Computed values

At the HISS level, Ti replacing La in BiLaRb2S4 (P2/m, No. 10) (1 of 4 replaced) shows a computed E_LUMO − E_HOMO of 2.772 eV, a total magnetic moment per cell of 1 μB and a maximum atom-resolved spin moment of 0.922 μB.
According to PBEsol, the (11-20) surface of Co3Cu4 (R3m) (3.7 Å film) has a work function φ of 4.52 eV.
According to PBEsol, a (010)-oriented Sn2BaCs2S4 surface (C2/m, No. 12) (t_film = 6.2 Å) has a computed bandgap of 1.82 eV.
According to MS0, a (110)-oriented orthorhombic ruthenium diboride surface (t_film = 9.7 Å) (remark: doubtful: it includes the strain energy of another functional's geometry) has an E_surf of 2.26 J m-2.
According to PBEsol, the (110) surface of Fe4ZnGa (C2/m) (14.0 Å film) (remark: doubtful: the result may have an error that comes from the set-up or the analysis) has a maximum atom-resolved spin moment of 2.542 μB.
According to PBEsol, a (110)-oriented CrPdO4 surface (I41md, No. 109) (t_film = 4.5 Å) has a computed minimum direct energy gap of 0.872 eV.
At the r2SCAN level, a (10-10)-oriented Sn2ZnHf6 surface (P-62m, No. 189) (t_film = 6.6 Å) shows a work function φ of 3.98 eV.
At the r2SCAN level, Ge replacing Ni (next to 4 Mn, 4 Ni and 4 Pt) in Ni6Pt3FeMn2 (P4/mmm, No. 123) (1 of 24 replaced) shows a density of states within about 0.4 eV of the Fermi energy of 0.528 states/eV per atom, a spin polarization around the Fermi energy of -34.09 % and a maximum atom-resolved spin moment of 3.769 μB.
According to HSE06, Ni2CoFe3Mn6 (Cm, No. 8) has a magnetization M of 2.80 μ_B/atom.
At the r2SCAN level, Al3IrHf3Si2 (P31m, No. 157) shows a density of states within about 0.4 eV of the Fermi energy of 0.537 states/eV per atom.
According to r²SCAN+D3(BJ)-ATM, Na replacing Zr (8-fold site) in Zr3GeO8 (I-42m, No. 121) (1 of 6 replaced) has an energy of substitution of 12.58 eV.
At the PBEsol level, Ni replacing Co (site 1 of 2) in G-phase Al16Co7Ti6 (1 of 7 replaced) shows a density of states within about 0.4 eV of the Fermi energy of 0.662 states/eV per atom.